molybdenum (110) surface with an ordered (2×1) oxygen adlayer in three-fold hollows at half-monolayer coverage, reaction RuCp2 → C10H9Ru* + H* (by C-H scission, on the surface's metal atoms; RuCp2 = bis(cyclopentadienyl)ruthenium), 1.12 nm² supercell by r2SCAN+rVV10 (remark: not checked against measurements) => final-state energy with products adsorbed, relative to reactants at infinite separation -0.98 eV
clean copper (111) surface, reaction Ru(EtCp)(dmpd) → C14H19Ru* + H* (by C-H scission; Ru(EtCp)(dmpd) = (2,4-dimethylpentadienyl)(ethylcyclopentadienyl)ruthenium) at a full inhibitor layer of acetylacetone (enol) (bound by Hacac → C5H7O2* + ½ H2; 2.7 per nm²), 1.48 nm² supercell by rev-vdW-DF2//r2SCAN+rVV10 (remark: not checked against measurements; the inhibitors move aside, over an unknown barrier) => final-state energy with products adsorbed, relative to reactants at infinite separation 1.10 eV
a-HfO2 with an OH site density of 6.7 sites/nm², reaction GaCl3 → GaCl2* + Cl* at a full inhibitor layer of (dimethylamino)trimethylsilane (bound by SiMe3(NMe2) + H* → SiC3H9* + C2H7N; 2.5 per nm²), less one molecule per cell,, 1.19 nm² supercell by HSE06-D3(BJ)//r2SCAN+rVV10 (remark: not checked against measurements; one patch of a glass that a learned potential made) => final-state energy with products adsorbed, relative to reactants at infinite separation -2.30 eV
clean platinum (111) surface, reaction [C5H4N]* + MoCl5 → Cl* + [C5H4N]MoCl4* at a full inhibitor layer of pyridine (bound by pyridine → C5H4N* + ½ H2; 4.2 per nm²), 1.67 nm² supercell by optB88-vdW//r2SCAN+rVV10 (remark: not checked against measurements) => final-state energy with products adsorbed, relative to reactants at infinite separation -0.44 eV
TiN(100) (clean surface), reaction [C2H5S]* + MoCl5 → Cl* + [C2H5S]MoCl4* at a full inhibitor layer of diethyl disulfide (bound by Et2S2 → 2 C2H5S*; 2.8 per nm²), 1.78 nm² supercell by rev-vdW-DF2//r2SCAN+rVV10 (remark: not checked against measurements) => final-state energy with products adsorbed, relative to reactants at infinite separation -0.76 eV
Si(100)-(2×1), with one H on each dimer atom, carrying the product of Ru(PhEt)(Et-chd) → Ru(PhEt)* + Et-chd, reaction RuH(PhEt)* + H2 → RuH(H2)* + PhEt, 1.18 nm² supercell by HSE06-D3(BJ)//r2SCAN+rVV10 (remark: not checked against measurements; the precursor's own reaction is doubtful) => energy of the separated products relative to the separated reactants 1.71 eV
Si0.5Ge0.5(100) with Si-OH and Ge-H on every dimer, zigzagging between the two sides of the row, reaction Ru(tmm)(CO)3 → Ru(tmm)(CO)2* + CO (Ru(tmm)(CO)3 = tricarbonyl(trimethylenemethane)ruthenium) at a full inhibitor layer of (dimethylamino)trimethylsilane (bound by SiMe3(NMe2) + H* → SiC3H9* + C2H7N; 3.3 per nm²), less one molecule per cell,, 1.22 nm² supercell by r2SCAN+rVV10 (remark: not checked against measurements; one random arrangement of the alloy) => energy of the separated products relative to the separated reactants 1.02 eV
SiOCH, modeled as methylated amorphous SiO2 with 2.8 Si-CH3 and 1.4 OH per nm², reaction OH* + Si(nBu)(OH)3 → C4H11O3Si* + H2O (Si(nBu)(OH)3 = butyltrihydroxysilane), 1.45 nm² supercell by ωB97M-V//r2SCAN+rVV10 with a CCSD(T) cluster correction (remark: not checked against measurements; one patch of a glass that a learned potential made; the slab may have a lower form) => final-state energy with products adsorbed, relative to reactants at infinite separation -0.99 eV, energy of the separated products relative to the separated reactants -0.71 eV, product desorption energy 0.28 eV
amorphous Ta2O5 with 4.7 OH per nm², reaction MoCp2H2 → MoH(C5H5)2* + H* (MoCp2H2 = bis(cyclopentadienyl)dihydridomolybdenum), 1.27 nm² cell by r2SCAN+rVV10 (remark: not checked against measurements; one patch of a glass that a learned potential made; the slab has a lower form) => final-state energy with products adsorbed, relative to reactants at infinite separation -0.29 eV
OH-terminated wz-CoO(0001), 5.7 bridge-bonded OH per nm², a model for cobalt's native oxide, reaction Mo(C6H6)2 → C12H11Mo* + H* (by C-H scission), 1.40 nm² supercell by rev-vdW-DF2//r2SCAN+rVV10 (remark: not checked against measurements; a structure isn't fully relaxed; this method nearly closes the oxide's gap) => final-state energy with products adsorbed, relative to reactants at infinite separation 0.59 eV
clean ruthenium (0001) surface, reaction Mn(EtCp)2 → C14H17Mn* + H* (by C-H scission; Mn(EtCp)2 = bis(ethylcyclopentadienyl)manganese), 1.01 nm² supercell by optB88-vdW//r2SCAN+rVV10 (remark: not checked against measurements; other bonds change too; the gas's spin state is unsure) => reaction energy before product desorption, relative to the separated reactants, with the surface annealed -4.54 eV
bare W(110), reaction AlEt3 → C6H14Al* + H* (by C-H scission; AlEt3 = triethylaluminium) at a full inhibitor layer of butanethiol (bound by BuSH → C4H9S* + ½ H2; 6.1 per nm²), less one molecule per cell,, 1.48 nm² cell by r2SCAN+rVV10 (remark: not checked against measurements; the inhibitors move aside, over an unknown barrier; the reference layer relaxed to a lower form) => final-state energy with products adsorbed, relative to reactants at infinite separation -0.70 eV
a-Si3N4 surface bearing 4.3 NH2 groups and 4.3 NH groups per nm², reaction [C6H5O]* + Ru(tmm)(CO)3 → [C6H5O]Ru(tmm)(CO)2* + CO (Ru(tmm)(CO)3 = tricarbonyl(trimethylenemethane)ruthenium) at a full inhibitor layer of phenol (bound by phenol → C6H5O* + H*; 1.7 per nm²), 1.16 nm² supercell by r2SCAN+rVV10 (remark: not checked against measurements; a product has no bond to the surface, and might desorb; its edge-sharing tetrahedra may be unusually reactive; one patch of a glass that a learned potential made; the slab has a lower form) => final-state energy with products adsorbed, relative to reactants at infinite separation 1.01 eV, energy of the separated products relative to the separated reactants 1.20 eV
a-Al2O3 with an OH site density of 7.2 sites/nm², reaction C7H5O2* + H* → PhCOOH at a full inhibitor layer of benzoic acid (bound by PhCOOH + OH* → C7H5O2* + H2O; 4.5 per nm²), 1.11 nm² supercell by ωB97M-V//r2SCAN+rVV10 (remark: r2SCAN+rVV10 missed its lab check on layers' densities and losses; one patch of a glass that a learned potential made; the slab has a lower form) => ΔE_rxn to the adsorbed products 1.00 eV, reaction energy after desorption of the gaseous product 1.69 eV, product desorption energy 0.69 eV
a-MoO3 surface (4.1 OH nm⁻²) representing the native oxide of molybdenum, reaction O-H* + Hf(NMe2)4 → O-Hf(NMe2)3* + HNMe2 (Hf(NMe2)4 = tetrakis(dimethylamido)hafnium) at a full inhibitor layer of bis(dimethylamino)dimethylsilane (bound by SiMe2(NMe2)2 + H* → SiC4H12N* + C2H7N; 2.0 per nm²), less one molecule per cell,, 1.46 nm² supercell by r2SCAN+rVV10 (remark: not checked against measurements; its electronic state is in doubt; one patch of a glass that a learned potential made) => energy of the separated products relative to the separated reactants -2.09 eV
bare c-TaN(100) (distorted), reaction Hf(OiPr)4 → C12H27HfO4* + H* (by C-H scission, on the surface's metal atoms; Hf(OiPr)4 = tetraisopropoxohafnium), 1.54 nm² supercell by rev-vdW-DF2//r2SCAN+rVV10 (remark: not checked against measurements; a structure isn't fully relaxed; its electronic state is in doubt; the ideal slab's distortion is peculiar to this cell) => final-state energy with products adsorbed, relative to reactants at infinite separation -4.61 eV